Calculated properties

When tetragonal NiCoFe$_{2}$ (P4/mmm) is calculated with DFT-LDA, the total magnetic moment per atom is 1.94 μB/atom.
When hexagonal sodium antimonide (P6$_{3}$/mmc) is calculated with HSE03, the calculated min. direct gap is 0.907 eV. In experiments on it, the band gap is 1.1 eV (hexagonal, n-type photocathode).
When tetragonal CdSnTe$_{2}$ (P4/nmm) (at a pressure of 4 GPa) is calculated with DFT (PBEsol), the total DOS at the Fermi energy is 0.273 states/eV per atom.
When monoclinic AlGa$_{2}$ScO$_{6}$ (Cm) (biaxially strained by -0.75% in the (100) plane) is calculated with DFT (PBE), the longest center-to-vertex distance in the Ga coordination polyhedron is 2.001 Å and the out-of-plane strain ε$_{⊥}$ for the (100) orientation is 0.700 %.
When PbMgSSe (Pmm2) is calculated with HSE06 hybrid DFT, the calculated min. direct gap is 2.443 eV.
When monoclinic GaIn$_{4}$BP$_{6}$ (Cm) is calculated with r2SCAN meta-GGA, the crystal density is 4.539 g/cm3, the average nearest-neighbor distance is 2.338 Å, the a-axis lattice constant is 17.58 Å, the lattice parameter b is 3.941 Å, the length of lattice vector c is 7.865 Å and the β angle of the conventional unit cell is 103.0 degrees.
When YAgTe2 (P-421m) (-1% uniaxial strain along [110]) is calculated with DFT (PBEsol), the lowest optical phonon frequency at Γ (imaginary shown as negative) is 45.25 1/cm.
When hexagonal ZnAgLa (P$\bar{6}$m2) (ε_[11$\bar{2}$0] = +1%, uniaxial) is calculated with PET-MAD-S 1.6 (machine-learned potential), the strain energy is 0.256 meV per atom and the uniaxial normal stress (compression negative) is 0.389 GPa.
When tetragonal Ni$_{3}$Co$_{3}$Fe$_{2}$ (P$\bar{4}$m2) is calculated with RPBE, the ΔH$_{f}$ is -0.06 eV atom⁻¹.
When orthorhombic PtRhO$_{4}$ (Cmmm) (ε_[010] = +1.5%, uniaxial) is calculated with DFT (PBEsol), the a-axis lattice constant is 6.338 Å, the lattice parameter b is 6.472 Å, the length of lattice vector c is 3.113 Å, the crystal density is 9.416 g/cm3, the average nearest-neighbor distance is 1.969 Å and the shortest Rh nearest-neighbour distance is 1.970 Å.
We ran r2SCAN meta-GGA on Mg2Cd2SeTe3 (Cm) and found that its a-axis lattice constant is 16.70 Å, its lattice parameter b is 4.522 Å, its length of lattice vector c is 7.814 Å, its crystal density is 4.675 g/cm3, its average nearest-neighbor distance is 2.716 Å and its β angle of the conventional unit cell is 117.8 degrees.
When Ni2Al5 (P63/mmc) is calculated with DFT (PBE), the a-axis lattice constant is 7.850 Å, the length of lattice vector c is 7.478 Å, the crystal density is 4.199 g/cm3 and the average nearest-neighbor distance is 2.417 Å.
We ran DFT (PBEsol) on cubic Ir$_{3}$Ge$_{7}$ (Im$\bar{3}$m) (ε_[001] = +1%, uniaxial) and found that its near-Fermi-level density of states (DOS, window half-width ≈ 0.4 eV) is 0.208 states/eV per atom, its strain energy is 1.100 meV per atom and its uniaxial normal stress (compression negative) is 2.301 GPa.
We ran DFT (PBE) on cubic barium titanate (remark: doubtful) and found that its hole eff. mass (directional harmonic avg.) is 1.149 m0.
We ran DFT (PBE) on trigonal InCaLiF$_{6}$ (P$\bar{3}$1c) and found that its lowest optical phonon frequency at Γ (imaginary shown as negative) is 79.17 1/cm, its average electronic part of the relative permittivity is 2.192, its n$_{avg}$ (long-wavelength limit, mean over directions) is 1.480 and its birefringence n$_{∥}$ − n$_{⊥}$ relative to the optic axis is -0.017.
When hexagonal InCsCl$_{3}$ (P6$_{3}$/mmc) is calculated with DFT (PBE), the crystal density is 3.423 g/cm3, the average nearest-neighbor distance is 2.996 Å, the a-axis lattice constant is 7.585 Å, the length of lattice vector c is 6.895 Å and the avg. NN distance at the In site (6 neighbors) is 2.797 Å.
We ran DFT (PBE) on rhombohedral Sb$_{2}$FeGaO$_{6}$ (R3) (biaxially strained by -2% in the (0001) plane) (remark: doubtful: the k-points may have missed a band edge, or a crossing of bands) and found that its hole eff. mass (directional harmonic avg.) is 2.005 m0.
We ran DFT (PBEsol) on Co8Si3Ge (Pm) and found that its shortest Ge nearest-neighbour distance is 2.312 Å and its longest center-to-vertex distance in the Ge coordination polyhedron is 2.567 Å.
When tetragonal HZO (HfZrO$_{4}$) (P$\bar{4}$m2) (biaxially strained by +2% in the (001) plane) is calculated with WC, the calculated min. direct gap is 3.810 eV.
We ran rev-vdW-DF2 on orthorhombic SnGeSe$_{2}$ (Pmc2$_{1}$) (biaxially strained by +0.75% in the (001) plane) and found that its effective mass of electrons is 0.25 m0.
When cubic perovskite CaHfO3 (Pm-3m) (at 6 GPa) is calculated with GW (G₀W₀@LDA), the calculated min. direct gap is 5.873 eV.
When trigonal ZrHfSe$_{2}$Te$_{2}$ (P$\bar{3}$m1) (biaxially strained by +1.5% in the (0001) plane) is calculated with r2SCAN+D3(BJ), the a-axis lattice constant is 3.922 Å, the length of lattice vector c is 12.87 Å, the crystal density is 6.616 g/cm3, the average nearest-neighbor distance is 2.795 Å, the shortest Te nearest-neighbour distance is 2.869 Å and the longest center-to-vertex distance in the Te coordination polyhedron is 2.869 Å.
When MgAgSb (F-43m) (+2.4% biaxial strain in the (001) plane) is calculated with DFT (PBEsol), the near-Fermi-level density of states (DOS, window half-width ≈ 0.2 eV) is 0.166 states/eV per atom, the Fermi velocity averaged over the Fermi surface is 6.893 10⁵ m/s, the strain energy is 5.023 meV per atom and the average of the two in-plane principal stresses (tension taken as positive) is 1.348 GPa.
When tetragonal MnCo$_{4}$Fe$_{5}$ (P4/mmm) is calculated with DFT-LDA, the total magnetic moment per atom is 1.98 μB/atom.
We ran r2SCAN meta-GGA on tetragonal Zr$_{2}$PbSrO$_{6}$ (P4/mmm) and found that its ΔH$_{f}$ is -3.15 eV atom⁻¹.
When trigonal VNbTiN$_{3}$ (P3m1) (biaxially strained by -0.8% in the (11$\bar{2}$0) plane) is calculated with DFT (PBE), the near-Fermi-level density of states (DOS, window half-width ≈ 0.2 eV) is 0.434 states/eV per atom, the strain energy is 2.774 meV per atom and the average of the two in-plane principal stresses (tension taken as positive) is -5.644 GPa.
When hexagonal InGaO3 (P63/mmc) is calculated with DFT (PBEsol), the effective mass of electrons is 0.19 m0.
We ran revPBE on rhombohedral TiNiCl$_{6}$ (R3) (biaxially strained by +3% in the (0001) plane) and found that its total magnetic moment per atom is 0.25 μB/atom.
We ran rev-vdW-DF2 on SnTiSe3Te (P21/m) and found that its ΔH$_{f}$ is -0.61 eV atom⁻¹.
We ran PW91 on rhombohedral NbTaLiNaO$_{6}$ (R3) and found that its ΔH$_{f}$ is -2.70 eV atom⁻¹.
When monoclinic Ge$_{2}$Sb$_{2}$Se$_{5}$ (Cm) is calculated with r2SCAN meta-GGA, the crystal density is 5.419 g/cm3, the average nearest-neighbor distance is 2.620 Å, the a-axis lattice constant is 12.74 Å, the lattice parameter b is 5.706 Å, the length of lattice vector c is 8.975 Å and the β angle of the conventional unit cell is 132.6 degrees.
When orthorhombic Al$_{2}$Ag$_{2}$CoTi (Amm2) is calculated with DFT (PBE), the crystal density is 6.823 g/cm3, the average nearest-neighbor distance is 2.601 Å, the a-axis lattice constant is 4.303 Å, the lattice parameter b is 4.195 Å, the length of lattice vector c is 10.15 Å and the avg. NN distance at the Ag site (12 neighbors) is 2.827 Å.